{"formula": "Co3Cu3Sn2", "sg": "Pmmm", "case": "+2% uniaxial strain along [010]", "xc": "vdW-DF-cx", "net moment [μB/atom]": 0.21}
{"formula": "InMn4NiSe8", "sg": "F-43m", "xc": "HSE12", "remark": "doubtful", "net moment [μB/atom]": 1.07}
{"formula": "LiCrS2", "sg": "#164", "case": "on the lattice of LiCrSe2", "xc": "TPSS", "net moment [μB/atom]": 0.75}
{"formula": "W2CrTe4Se2", "sg": "#156", "case": "spins alternating (10-10) planes", "xc": "rev-vdW-DF2", "net moment [μB/atom]": 0.00}
{"formula": "hexagonal Mn3Ga", "case": "at 4 GPa", "xc": "BEEF-vdW", "remark": "not the ground state", "net moment [μB/atom]": 2.20, "measured": "Mn3Ga (Ni3Sn type (D0_19), P63/mmc) at ambient pressure: saturation moment per atom = 0.015 μB (0 K, from saturation magnetization)"}
{"formula": "ScNi2TaO6", "sg": "#146", "xc": "PBEsol+U", "net moment [μB/atom]": 0.00}
{"formula": "Mn2Au4Ni3", "sg": "C2/m", "xc": "HISS", "net moment [μB/atom]": 1.32}
{"formula": "potassium hexabromoosmate", "sg": "#225", "case": "+2% uniaxial strain along [111]", "xc": "DFT (LDA)", "net moment [μB/atom]": 0.22}
{"formula": "Sr2CuSeO6", "sg": "#87", "xc": "DFT-PBEsol", "net moment [μB/atom]": 0.10}
{"formula": "B19 TiAu", "sg": "Pmma", "case": "-1.5% uniaxial strain along [010]", "xc": "LDA (VWN)", "net moment [μB/atom]": 0.19}
{"formula": "Co3Cu", "sg": "#187", "case": "+1.6% biaxial strain in the (0001) plane", "xc": "DFT-PBEsol", "net moment [μB/atom]": 1.16}
{"formula": "MgCo2Pd9", "sg": "#139", "xc": "DFT-PBEsol", "net moment [μB/atom]": 0.49}